First-principles data

compound	system	theory	remark	result
the reaction TiF4* → TiF3* + F* on Al-terminated Al3Ti(110)	-	harmonic transition-state theory on r2SCAN+rVV10//rev-vdW-DF2	the same calculation in rev-vdW-DF2 missed its lab check on barriers; may include the slab's own magnetism	300 °C reverse rate constant per site at unit coverages, log10(k/s⁻¹) 9.6
the reaction AlHF* → AlF* + H* on Mo(110)	-	harmonic transition-state theory on rev-vdW-DF2	this method missed its lab check on barriers	300 °C reverse rate constant per site at unit coverages, log10(k/s⁻¹) 10.3
decomposition of surface-bound SiF(CH3)3 to surface-bound Si(CH3)3 and fluorine adatom on Ir(111)	-	harmonic transition-state theory on RPBE//rev-vdW-DF2	-	300 °C reverse rate constant per site at unit coverages, log10(k/s⁻¹) 7.8; log10 of the reaction probability per gas-surface collision at 300 °C -21.0
dissociation of adsorbed HI into adsorbed H and I on Si-terminated TaSi2(10-12)	-	harmonic transition-state theory on optB88-vdW//rev-vdW-DF2	the same calculation in rev-vdW-DF2 missed its lab check on barriers; the surface itself rearranges	300 °C reverse rate constant per site at unit coverages, log10(k/s⁻¹) -1.0
reaction Al(C2H5)(acac)* → Al(acac)* + C2H5* on Al-terminated θ-CuAl2(001)	acac: acetylacetonate	harmonic transition-state theory on optB88-vdW//rev-vdW-DF2	the same calculation in rev-vdW-DF2 missed its lab check on barriers; the surface itself rearranges	300 °C reverse rate constant per site at unit coverages, log10(k/s⁻¹) 8.2
the reaction SiBr3I* → SiBr3* + I* on Si-terminated ZrSi2(021) (axes c < a < b)	-	harmonic transition-state theory on RPBE//rev-vdW-DF2	the saddle is mainly another motion than the bond's breaking	300 °C reverse rate constant per site at unit coverages, log10(k/s⁻¹) -0.5; log10 of the reaction probability per gas-surface collision at 300 °C -7.8
the reaction Ti(CH2)Cl3* → TiCl3* + CH2* on Al-terminated γ-TiAl(110)	-	harmonic transition-state theory on r2SCAN+rVV10//rev-vdW-DF2	the same calculation in rev-vdW-DF2 missed its lab check on barriers; the energy of spin polarization is rev-vdW-DF2's; the saddle has no imaginary mode on a rigid slab; the slab's lower magnetic state isn't used	300 °C reverse rate constant per site at unit coverages, log10(k/s⁻¹) 7.6
Hf(NH2)I2(a) → Hf(NH2)I(a) + I(a) on HfN(100)-Hf/N	-	harmonic transition-state theory on rev-vdW-DF2	this method missed its lab check on barriers; the program warned about an electronic state	300 °C reverse rate constant per site at unit coverages, log10(k/s⁻¹) 10.9
decomposition of surface-bound SiHCl3 to surface-bound SiCl3 and hydrogen adatom on Rh(111)	-	harmonic transition-state theory on RPBE//rev-vdW-DF2	it probably has a faster way to split; no saddle, as the path falls straight to the products	300 °C reverse rate constant per site at unit coverages, log10(k/s⁻¹) -0.1; log10 of the reaction probability per gas-surface collision at 300 °C -7.8
RuO(CH2CHCHCH2)* dissociation into RuO* and CH2CHCHCH2* on Ru(10-15)	-	harmonic transition-state theory on RPBE//rev-vdW-DF2	the path may not begin at the reactant's pose; no saddle, as the path falls straight to the products	300 °C reverse rate constant per site at unit coverages, log10(k/s⁻¹) 4.3
bond scission in SiH2I2* yielding SiHI2* + H* on Si-terminated TiSi(210) (axes chosen so that b < c < a)	-	harmonic transition-state theory on rev-vdW-DF2	this method missed its lab check on barriers; a bond is so stretched that an adsorbate may be little more than its pieces; it probably has a faster way to split	300 °C reverse rate constant per site at unit coverages, log10(k/s⁻¹) 9.0
elementary step Mo(NH)Br3* → Mo(HBr)NBr2* on β-Mo2N(001) with Mo/N termination	-	harmonic transition-state theory on optB88-vdW//rev-vdW-DF2	the same calculation in rev-vdW-DF2 missed its lab check on barriers; a bond is so stretched that an adsorbate may be little more than its pieces; the program warned about an electronic state	log10 of the reverse rate constant in s⁻¹ at 300 °C 8.4